{"compound": "C2/m Ga2O3(100) grown on Fm-3m CaSe(100)", "method": "r2SCAN+rVV10 with HSE06 band edges", "valence offset (film less substrate) [eV]": -3.28, "conduction offset (film less substrate) [eV]": -1.96}
{"compound": "Pm-3m PbTiO3(100) on R-3m YOF(0001)", "method": "r2SCAN+rVV10 with HSE06 band edges", "valence offset (film less substrate) [eV]": 1.22, "conduction offset (film less substrate) [eV]": -2.74}
{"compound": "orthorhombic BaCuScTe3", "space_group": "Cmcm", "method": "DFT (r2SCAN)", "density [g/cm³]": 5.88, "energy above competing phases [meV/atom]": -23, "cohesive energy [eV/atom]": 4.16}
{"compound": "Fm-3m GeTe(100) on C2/m Ga2O3(100)", "method": "r2SCAN+rVV10", "work of separation [J/m²]": 0.469, "shortest distance across [Å]": 3.11, "interface dipole [eV]": -0.616}
{"compound": "β-Al0.75In0.5Ga0.75O3/β-Al1.25In0.25Ga0.5O3 interface grown on β-Al0.75In0.5Ga0.75O3(010)", "method": "a dielectric-dependent hybrid with spin–orbit coupling", "remark": "this method failed a lab check: barrier for holes", "hole barrier from the first layer into the second [eV]": 0.126}
{"compound": "Fm-3m Ag(111) on a Fm-3m NaH(100) substrate", "method": "r2SCAN+rVV10 with HSE06 band edges", "remark": "this method failed a lab check: a barrier's change between two metals on one substrate", "electron barrier [eV]": 2.08, "hole barrier [eV]": 2.81}
{"compound": "I4/mmm Li2CN2(101) on P42/mnm TiO2(101)", "method": "r2SCAN+rVV10 with HSE06 band edges", "valence offset (film less substrate) [eV]": 0.711, "conduction offset (film less substrate) [eV]": 2.25}
{"compound": "Pm-3m KMgF3(110) grown on I-42d CuInS2(110)", "method": "r2SCAN+rVV10 with HSE06 band edges", "valence offset (film less substrate) [eV]": -5.44, "conduction offset (film less substrate) [eV]": 3.17}
{"compound": "Fm-3m BaO(100) covered by P41212 TeO2(100)", "method": "r2SCAN+rVV10", "work of separation [J/m²]": 0.895, "shortest distance across [Å]": 1.96, "interface dipole [eV]": 1.26}
{"compound": "P-3m1 CaMg2N2(10-11) on Fm-3m CaO(100)", "method": "r2SCAN+rVV10", "work of separation [J/m²]": 1.40, "shortest distance across [Å]": 2.02, "interface dipole [eV]": 0.642}
{"compound": "P63/mmc Ti3Al(20-21) covered by Cmcm NbB(111)", "method": "r2SCAN+rVV10", "work of separation [J/m²]": 4.40, "shortest distance across [Å]": 2.23, "contact potential [eV]": 0.0312}
{"compound": "BiGa0.75Sc0.25O3/KNb0.5Sb0.5O3 on SrTiO3(001)", "method": "a dielectric-dependent hybrid with spin–orbit coupling", "remark": "this method failed a lab check: barrier for electrons", "electron barrier from the first layer into the second [eV]": 0.437}